Calculated properties

At the rev-vdW-DF2//r²SCAN+rVV10 level, the reaction [C4H9S]* + MoCl5 → Cl* + [C4H9S]MoCl4 at a full inhibitor layer of butanethiol (bound by BuSH + OH* → C4H9S* + H2O; 3.3 per nm²) on amorphous HfO2 with 6.7 OH per nm² (1.19 nm² cell) (remark: not checked against measurements; an unconfirmed saddle; one patch of a glass that a learned potential made) shows an E$_{TS}$ − E(separated reactants) of -1.00 eV and an E$_{TS}$ − E$_{IS}$, with the adsorbed state as initial state (IS) of 0.40 eV.

According to HSE06 ΔSCF on r²SCAN geometries, an O atom (neighbours Zn at 1.84 Å (which has 4 O), Zn at 1.89 Å (4 O), Zn at 1.91 Å (3 O); 2.93 Å from the defect) at interstitial H (charge -1; as H on metal; nearest metals Zn at 1.6 Å, Zn at 1.7 Å, Zn at 3.2 Å, Zn at 3.2 Å and Zn at 3.2 Å) in non-crystalline Ga-Zn oxide of metal composition Ga:Zn = 1:5 (remark: not checked against measurements; a learned potential made the glass; usually not the lowest form at this charge; without the cell's charged background, about 0.2 eV higher per unit of positive charge) has a core-electron binding energy shift ΔCEBE of O 1s from the O mean in the defect-free film of -1.02 eV.

According to transition-state theory on rev-vdW-DF2//r²SCAN+rVV10, the reaction MoO2Br2 → MoO2Br* + Br* on pristine TiN(100) (lateral cell area 1.16 nm², under 10 Pa of gas) (remark: this method missed its lab check on sticking probabilities) has an Arrhenius activation energy of the surface reaction starting from the adsorbed state at 250 °C of 0.67 eV, a log10 of the rate constant from the adsorbed state in s⁻¹ at 250 °C of 6.1, a log10(k_−1/s⁻¹) for the reverse step at 250 °C of 11.0 and a log10(forward TOF / s⁻¹) at 250 °C, without the back reaction of 4.1.

At the GGA-PBEsol level, Hf$_{0.5}$Zr$_{0.5}$O$_2$ with the monoclinic P21/c structure, Ba acceptors on 3.12% of the cation sublattice, O-site vacancies (1.56%) providing charge compensation (epitaxially strained to the (111) plane of the polar phase at 0% biaxial strain, in its own lowest-energy orientation, single Zr$_{16}$Hf$_{15}$BaO$_{63}$ SQS) (remark: not checked against measurements; linear only in small fields) shows a mean strain-clamped static permittivity, electronic plus ionic of 26.1, an out-of-plane static dielectric constant at constant strain, long axis about 55° and twofold axis about 55° off the film normal, the normal lying in its acute angle of 25.0, a lowest eigenvalue of the clamped static dielectric tensor of 17.9, a middle eigenvalue of the static dielectric tensor at fixed strain of 25.2 and a highest principal static k value at fixed strain of 35.1.

At the HSE06 on r²SCAN+rVV10 geometries level, polar orthorhombic (Pca21) ZrO$_2$ with Gd on 6.25% of the cation sites and Nb on 6.25% of the cation sites (zero stress, single Zr$_{28}$Gd$_2$Nb$_2$O$_{64}$ SQS, homogeneous polarization switching via the tetragonal phase) (remark: 4f levels left out) shows a calculated band gap (at the transition state) of 4.85 eV.

At the one-shot HSE06 on r²SCAN+rVV10 orbitals and geometries level, a free-standing ZrO$_2$ slab (parent phase: antipolar orthorhombic Pbca, orientation: (211), cation layers: 5) (indexed with a = 10.1 Å, b = 5.3 Å, c = 5.1 Å, clean slab biaxially strained by +3%) (remark: not checked against measurements) shows a surface energy σ (mean of both faces, relative to the equally strained crystal) of 1.17 J/m^2, an energy difference ΔE relative to the undeformed monoclinic (P21/c) bulk crystal of 481.0 meV per cation and a ΔE$_{bulk}$ of the parent crystal at the same strain vs. the strain-free m-phase (P21/c) of 127.4 meV per cation.

According to LAK on r²SCAN geometries, an H atom (neighbours Ga at 1.54 Å (which has 3 O); nearest O at 2.65 and 2.83 Å) at an O vacancy holding two H (charge 0; as two H on metals; the missing O was bonded to 1 In and 2 Ga; nearest metals Ga at 1.9 Å, In at 2.4 Å, In at 3.1 Å, Ga at 3.3 Å and Ga at 3.4 Å) in amorphous In-Ga oxide (In:Ga = 1:2) (remark: such values missed their lab check, which had only other elements; a learned potential made the glass; includes a lasting rearrangement of the glass) has a C_Q(²H) of 0.082 MHz and an asymmetry parameter η of the electric field gradient tensor of 0.10.

At the rev-vdW-DF2 level, Mo(110) with adsorbed CHCCHCCH shows a Bader charge on the adsorbate (net) of -2.11 e, a ΔΦ upon adsorption (1 adsorbate per 1.12 nm²) of -0.42 eV and a highest harmonic wavenumber of the adsorbate of 3028 1/cm.

According to r²SCAN, N on O's site in amorphous In-Ga-Zn oxide (In:Ga:Zn = 5:1:6) (at an O site originally bonded to Zn at 1.90 Å, Zn at 1.93 Å, In at 2.09 Å) (remark: a learned potential made the glass; not checked against measurements, and a related check on crystals missed; a single hole may be bound too weakly; one site in one model) has an effective correlation energy U of 0.45 eV.

At the optB88-vdW//r²SCAN+rVV10 level, the reaction [C6H6N]* + SiH2I2 → I* + [C6H6N]SiH2I at a full inhibitor layer of aniline (bound by aniline → C6H6N* + ½ H2; 5.4 per nm²) on clean Cu(111) (1.48 nm² periodic slab model) (remark: not checked against measurements; a lower path may exist; from a constrained structure, not a true saddle) shows an E$_{TS}$ − E(separated reactants) of 4.40 eV and an E$_{TS}$ − E$_{IS}$, with the adsorbed state as initial state (IS) of 4.84 eV.

According to r²SCAN, a Ga atom (bonded to 4 O; 3.07 Å from the defect) at interstitial H (charge -1; as H on metal; nearest metals Ga at 1.5 Å, Ga at 3.0 Å, In at 3.0 Å, Ga at 3.1 Å and Ga at 3.2 Å) in non-crystalline In-Ga oxide of metal composition In:Ga = 3:1 (remark: not checked against measurements; a learned potential made the glass; usually not the lowest form at this charge; without the cell's charged background, about 0.2 eV higher per unit of positive charge; with the core hole its sign may differ) has an initial-state Ga 1s core-level binding energy shift relative to the Ga average in the defect-free film of 0.24 eV and a Ga 1s BE shift (initial state only, same atom, defective minus pristine) of 0.10 eV.

At the B2GP-PLYP-D3(BJ)//ωB97X-D3(BJ) level, gaseous FeCp(SiH3)(CO)⁺ (doublet, rearranged, cation of: carbonyl(cyclopentadienyl)(silyl)iron) (remark: a ground state's spin is unsure; spin-contaminated) shows a quartet–doublet electronic energy gap (E$_Q$ − E$_D$) of 0.35 eV.

According to r²SCAN + SOC, PdLa (No. 63) (at the r2SCAN equilibrium geometry, lattice constants ordered a < c < b) has a v$_F$ (Fermi-surface average) of 5.74 ×10⁵ m/s.

At the LAK on r²SCAN geometries level, a Zn atom (neighbours O at 1.90, 2.01, 2.08 and 2.20 Å; nearest metal Zn at 3.04 Å; 3.81 Å from the defect) at an O vacancy (charge +2; the missing O was bonded to 3 Ga; nearest metals Ga at 1.7 Å, Ga at 1.9 Å, Zn at 3.1 Å, Zn at 3.3 Å and Ga at 3.4 Å) in In-Ga-Zn oxide (amorphous, 1:3:2 metal atomic ratio) (remark: such values missed their lab check; a learned potential made the glass; includes a lasting rearrangement of the glass) shows a C_Q(⁶⁷Zn) of 40.9 MHz and an asymmetry parameter η of the electric field gradient tensor of 0.34.

According to rev-vdW-DF2, the reaction SiI2OCH(CH2N(CH3)2)(CH3)* → dmap* + SiI2* on Ni-terminated δ-Ni2Si(100) (axes b < a < c) (dmap: 1-dimethylamino-2-propoxide) (remark: a lower path, on which other bonds change too, may exist) has a d(O–Si) at the transition state for the bond being cleaved of 2.37 Å, a magnitude of the imaginary frequency at the transition state in the rigid-slab approximation of 68 1/cm, a Bader charge on the adsorbate in the transition state (net) of -0.42 e and a ZPE(TS) − ZPE(reactant state) of -0.01 eV.

According to GGA-PBEsol, Au$_2$La (No. 191) (cell and coordinates from the r²SCAN meta-GGA) (remark: the lattice has imaginary phonons at 295 K in one or more functionals) has a v$_F$ (Fermi-surface average) of 5.97 ×10⁵ m/s.